Calculated properties

Task: estimate the r2SCAN+rVV10 result for the reaction RuO4 → RuO3* + O* at a full inhibitor layer of 1-hexyne (bound by BuCCH → C6H9* + ½ H2; 6.3 per nm²) on Ru (0001), bare (1.57 nm² cell) (remark: not checked against measurements; other bonds change too).
Answer: ΔE_rxn (separated reactants → adsorbed products) -0.44 eV

Task: estimate the rev-vdW-DF2//r2SCAN+rVV10 result for the reaction Ta(NtBu)(NMe2)3 → C10H26N4Ta* + H* (by C-H scission; Ta(NtBu)(NMe2)3 = (tert-butylimido)tris(dimethylamido)tantalum) at a full inhibitor layer of butanethiol (bound by BuSH → C4H9S* + ½ H2; 6.1 per nm²), less one molecule per cell, on Cu (111), bare (1.48 nm² cell) (remark: not checked against measurements; a surface atom is drawn up, over an unknown barrier; an unconfirmed saddle; its electronic state is in doubt).
Answer: apparent barrier (transition state vs. separated reactants) 2.29 eV, ΔE‡ (from the adsorbed state) 2.88 eV and inhibitor-induced shift in transition-state energy (inhibited minus uninhibited surface, each at its best site) 2.73 eV

Task: estimate the HSE06-D3(BJ)//r2SCAN+rVV10 result for the reaction [C6H6N]* + Ru(tmm)(CO)3 → [C6H6N]Ru(tmm)(CO)2* + CO (Ru(tmm)(CO)3 = tricarbonyl(trimethylenemethane)ruthenium) at a full inhibitor layer of aniline (bound by aniline → C6H6N* + H*; 1.7 per nm²) on HfO₂ (amorphous, bare surface) (1.19 nm² cell) (remark: not checked against measurements; an unconfirmed saddle; one patch of a glass that a learned potential made).
Answer: apparent barrier (transition state vs. separated reactants) 1.38 eV and ΔE‡ (from the adsorbed state) 2.28 eV

Task: estimate the transition-state theory on rev-vdW-DF2//r2SCAN+rVV10 result for the reaction O-H* + HfCl4 → O-HfCl3* + HCl at a full inhibitor layer of (dimethylamino)dimethyl(octyl)silane (bound by SiMe2(nOct)(NMe2) + H* → SiC10H23* + C2H7N; 2.8 per nm²), less one molecule per cell, on amorphous SiO₂ surface with an OH density of 4.1 nm⁻² (1.45 nm² cell, gas at 10 Pa) (remark: not checked against measurements; an unconfirmed saddle; one patch of a glass that a learned potential made; the reference layer relaxed to a lower form; the separated products may be too high; the slab has a lower form; with estimated vibrations).
Answer: log10 of the site-normalized net reaction rate in s⁻¹ at 150 °C, with competing channels neglected -1.3, log10 of the site-normalized net reaction rate in s⁻¹ at 250 °C, with competing channels neglected -1.2 and log10 of the site-normalized net reaction rate in s⁻¹ at 350 °C, with competing channels neglected -1.0

Q: What does optB88-vdW//r2SCAN+rVV10 give for the reaction [C4H9S]* + Hf(NMe2)4 → NMe2* + [C4H9S]Hf(NMe2)3 (Hf(NMe2)4 = tetrakis(dimethylamido)hafnium) at a full inhibitor layer of butanethiol (bound by BuSH → C4H9S* + H*; 3.6 per nm²) on pristine Si–Co–Si trilayer-terminated CoSi₂(111) (1.10 nm² cell) (remark: not checked against measurements)?
A: The reaction energy from the separated reactants to the separated products is 0.52 eV.

Q: What does r2SCAN+rVV10 give for bis(ethylcyclopentadienyl)ruthenium adsorbed on a full inhibitor layer of butanal (bound by butanal → C4H7O* + ½ H2; 6.1 per nm²), less one molecule per cell, on Co (0001), bare (1.47 nm² cell) (remark: not checked against measurements; the reference layer relaxed to a lower form)?
A: The energy of molecular adsorption, with negative values meaning bound is -0.58 eV.

Task: estimate the transition-state theory on rev-vdW-DF2//r2SCAN+rVV10 result for the reaction Mo(CO)6 → Mo(CO)5* + CO* at a full inhibitor layer of (dimethylamino)dimethyl(octyl)silane (bound by SiMe2(nOct)(NMe2) → SiC11H26N* + CH3*; 1.3 per nm²), less one molecule per cell, on W (110), bare (1.48 nm² cell, gas at 10 Pa) (remark: not checked against measurements; an upper limit; with estimated vibrations).
Answer: log10 of the site-normalized net reaction rate in s⁻¹ at 150 °C, with competing channels neglected 4.2, log10 of the site-normalized net reaction rate in s⁻¹ at 250 °C, with competing channels neglected 4.2 and log10 of the site-normalized net reaction rate in s⁻¹ at 350 °C, with competing channels neglected 4.1

Q: What does transition-state theory on HSE06-D3(BJ)//r2SCAN+rVV10 give for the reaction O-H* + MoO2(acac)2 → O-MoO2(acac)* + Hacac (MoO2(acac)2 = bis(acetylacetonato)dioxomolybdenum) at a full inhibitor layer of aniline (bound by aniline + OH* → C6H6N* + H2O; 4.5 per nm²) on amorphous Al₂O₃ surface with an OH density of 7.2 nm⁻² (1.11 nm² cell, gas at 10 Pa) (remark: not checked against measurements; a surface atom is drawn up, over an unknown barrier; crowded by its periodic images; from a constrained structure, not a true saddle; one patch of a glass that a learned potential made; the slab has a lower form; with estimated vibrations)?
A: The base-10 logarithm of the unimolecular rate constant from the adsorbed state in s⁻¹ at 250 °C is -43.8.

Q: What does optB88-vdW//r2SCAN+rVV10 give for the reaction MoO2(acac)* + H2 → (MoO2(acac)·H2)* (with its H-H bond parted) on amorphous MoO3 with 4.1 OH per nm² (a model of molybdenum's native oxide), carrying the product of O-H* + MoO2(acac)2 → O-MoO2(acac)* + Hacac (1.46 nm² cell) (remark: not checked against measurements; one patch of a glass that a learned potential made; the precursor's own reaction is doubtful)?
A: The ΔE_rxn (separated reactants → adsorbed products) is 0.04 eV.

Task: estimate the optB88-vdW//r2SCAN+rVV10 result for an inhibitor layer of aniline (bound by aniline → C6H6N* + H*, opening a bond of the surface) on Si₀.₅Ge₀.₅(100) terminated with OH on the Si atom and H on the Ge atom of every dimer, on alternate sides of the row (1.22 nm² cell) (remark: r2SCAN+rVV10 missed its lab check on layers' densities and losses; this layer may not form).
Answer: saturation packing density, limited by available sites or by a loss of over 0.6 eV in energy gain relative to the first molecule 3.3 molecules per nm²

Q: What does transition-state theory on optB88-vdW//r2SCAN+rVV10 give for the reaction Ru(cymene)(chd) → Ru(cymene)* + chd (Ru(cymene)(chd) = (1,3-cyclohexadiene)(p-cymene)ruthenium) on amorphous TiO₂ surface with an OH density of 4.1 nm⁻² (1.46 nm² cell, gas at 10 Pa) (remark: r2SCAN+rVV10 missed its lab check on sticking probabilities; a higher saddle may lie on the way; a lower path may exist; a spin crossing wasn't calculated; one patch of a glass that a learned potential made; the saddle covers only part of the step)?
A: The log10 of the site-normalized net reaction rate in s⁻¹ at 150 °C, with competing channels neglected is -7.9, the log10 of the site-normalized net reaction rate in s⁻¹ at 250 °C, with competing channels neglected is -4.0, the log10 of the site-normalized net reaction rate in s⁻¹ at 350 °C, with competing channels neglected is -3.3 and the log10 of the site-normalized net reaction rate in s⁻¹ at 450 °C, with competing channels neglected is -2.9.

Task: estimate the transition-state theory on optB88-vdW//r2SCAN+rVV10 result for tetrakis(ethylmethylamido)hafnium adsorbed on β-Si3N4(0001) with 6.0 Cl and 6.0 NH per nm² (1.50 nm² cell) (remark: not checked against measurements).
Answer: log10 of the first-order rate constant for molecular desorption in s⁻¹ at 150 °C 9.2, log10 of the first-order rate constant for molecular desorption in s⁻¹ at 250 °C 11.0, log10 of the first-order rate constant for molecular desorption in s⁻¹ at 350 °C 12.2 and log10 of the first-order rate constant for molecular desorption in s⁻¹ at 450 °C 13.1

Task: estimate the transition-state theory on optB88-vdW//r2SCAN+rVV10 result for the reaction O-[C4H12NSi]* + Hf(NMe2)4 → O-Hf(NMe2)3* + [C4H12NSi]NMe2 (Hf(NMe2)4 = tetrakis(dimethylamido)hafnium) at a full inhibitor layer of bis(dimethylamino)dimethylsilane (bound by SiMe2(NMe2)2 + H* → SiC4H12N* + C2H7N; 2.8 per nm²) on wurtzite CoO(0001) with 5.7 bridging OH per nm² (a model of cobalt's native oxide) (1.40 nm² cell, gas at 10 Pa) (remark: not checked against measurements; from a constrained structure, not a true saddle; other bonds change too; the final products' energy is unknown; this method nearly closes the oxide's gap; with estimated vibrations).
Answer: log10 of the site-normalized net reaction rate in s⁻¹ at 150 °C, with competing channels neglected -51.8, log10 of the site-normalized net reaction rate in s⁻¹ at 250 °C, with competing channels neglected -43.0 and log10 of the site-normalized net reaction rate in s⁻¹ at 350 °C, with competing channels neglected -36.9

Task: estimate the transition-state theory on r2SCAN+rVV10 result for the reaction C5H13O2Si* + H2 → C5H14O2Si + H* at a full inhibitor layer of trimethoxy(propyl)silane (bound by Si(nPr)(OMe)3 + H* → SiC5H13O2* + CH4O; 1.8 per nm²) on TiN(111), with a full layer of O in the places of the next N, and H on one O in three (1.62 nm² cell, gas at 10 Pa) (remark: this method missed its lab check on layers' densities and losses; a lower path may exist; with estimated vibrations).
Answer: log10 of the attempt frequency for reaction from the adsorbed state in s⁻¹ at 250 °C 10.6 and base-10 logarithm of the unimolecular rate constant from the adsorbed state in s⁻¹ at 250 °C -17.7